DFT results

formula & space group & system & method & remark & result \\
\hline
initially bare Nb(110), after adsorbing 3.3 I per nm² & - & reaction 1/2 I2(g) → I(surface), 0.92 nm² cell & rev-vdW-DF2//r2SCAN+rVV10 & r2SCAN+rVV10 missed its lab check & mean energy of reaction for building up this coverage from zero -2.92 eV; interval-averaged reaction energy (coverage from 1.1/nm² to the current coverage) -2.91 eV \\
titanium nitride TiN & Fm$\bar{3}$m & cleavage fracture on a (100) plane decorated with Ir_Ti substitutional defects, Ir coverage 2.79 nm⁻², i.e. 1 per 4 surface primitive cells, neutral supercell, 2.12 Å interplanar spacing at the cut, both fracture faces terminated by Ti and N & r2SCAN & - & traction at a rigid opening displacement of 0.25 Å 27.8 GPa; traction at a rigid opening displacement of 0.34 Å 29.0 GPa; traction at a rigid opening displacement of 0.45 Å 27.9 GPa; traction at a rigid opening displacement of 0.65 Å 21.5 GPa; traction at a rigid opening displacement of 0.9 Å 14.8 GPa; traction at a rigid opening displacement of 1.4 Å 6.21 GPa \\
perovskite SrZrO$_3$ with 2 K for Sr and 1 O vacancy per 8 formula units & - & lowest-energy configuration found, zero stress, space group Pm, pseudocubic axes a ≤ b ≤ c, single-domain response at 0 K and constant strain & PBEsol & the same calculation in r2SCAN+rVV10 missed its lab check; the cell is polar, so this may be a frozen ferroelectric's response & mean static dielectric constant ε$_0$ 35.1; ε$_s$ along a 37.0; static dielectric tensor component ε$_{bb}$ 33.8; static k value in the c direction 34.7 \\
alpha-Al$_2$O$_3$ & - & Ga–La defect pair ($\mathrm{Ga_{Al}}$–$\mathrm{La_{Al}}$), charge +1, spin 1/2, about C1 symmetry, nucleus: Al with 6 O at 1.85 to 1.98 Å, 1.87 Å from the atom with the most spin & HSE06 & the isotropic part lacks core polarization & a$_{iso}$(²⁷Al) -13.8 MHz; ²⁷Al dipolar hyperfine coupling b (A$_∥$ = a$_{iso}$ + 2b) 0.80 MHz \\
GaAlAs$_2$ (P-4m2) containing 1.4×10²¹ Zn atoms/cm³ in place of 12.5% of the Ga atoms & - & ordered alloy, periodically repeated neutral dopants, lattice constants fixed at the undoped r2SCAN values, no SOC & HSE06 on r2SCAN geometries & not checked against measurements & depth of E$_F$ below the valence-band edge for rigid undoped-host bands with the same hole count 0.292 eV; Fermi-level DOS of the undoped crystal in the rigid-band approximation (RBA) at the same hole density p 7.4e+21 per eV per cm³ \\
Si$_3$Ge (P-4m2) with a substitutional Zn concentration of 7.5×10²⁰/cm³ (6.25% of Ge lattice sites) & - & ordered alloy, periodically repeated neutral dopants, lattice constants fixed at the undoped r2SCAN values, no SOC & r2SCAN & not checked against measurements & dopant-induced VB edge shift (host-core reference) 0.253 eV; Bloch spectral weight of the VB edge 85 %; zinc character of the valence band edge 6.8 %; ΔE$_C$ on doping (host-core aligned) 0.102 eV; retained spectral weight at the conduction band minimum (CBM) 96 %; Zn character at the bottom of the conduction band 1.7 % \\
amorphous In-Ga-Zn oxide (In:Ga:Zn = 5:1:6) & - & O atom (bonded to 2 In, 1 Ga and 1 Zn; 3.04 Å from the defect) at interstitial H (charge -1; as a hydroxyl; nearest metals Zn at 2.5 Å, Zn at 2.6 Å, Ga at 2.6 Å, Zn at 2.7 Å and Zn at 3.0 Å) & HSE06 on r2SCAN geometries & such values missed their lab check; a learned potential made the glass; it may ionize in a larger cell; metals trap two of the electrons, and in HSE06 such forms are almost never as stable as charge +1; includes a lasting rearrangement of the glass & ¹⁷O C_Q 2.77 MHz \\
BiSbTe$_3$ & P2/m & Nb substituting for Sb, ordered phase of the alloy, optimal growth conditions for incorporation, chemical potentials of -1.37 eV (Nb) and -0.12 eV (Sb) relative to their elemental references & r2SCAN+rVV10 with HSE06 band edges & an unsure finite-size correction; a lower state may be missing; the defect may not keep this charge in a larger cell; not checked against measurements & defect formation energy of the -2 charge state for E$_F$ at the valence band edge 3.13 eV \\